| Crystal | System | Method | Remark | log₁₀(k$_{TST}$/s⁻¹) per bond (80 °C, [etchant] = 1 M) |
|---|---|---|---|---|
| the aqueous cleavage of the Ti-O bond of TiF3-OSi(OH)3 (a cluster model of a silicate of Ti) by HF2⁻ | 3 further explicit waters, etchant at 1 mol/L, a path on which the metal first binds the new group | r2SCAN-D4/SMD//B3LYP-D4 | this method missed its lab check; the change with temperature is unreliable; the metal has fewer neighbors than in many solids, so may react far more easily than its film; the metal may hold too few waters; ωB97M-V's barriers on metals are below measured ones; forms with a further bridge, which can be much lower, were left out | 8.0 |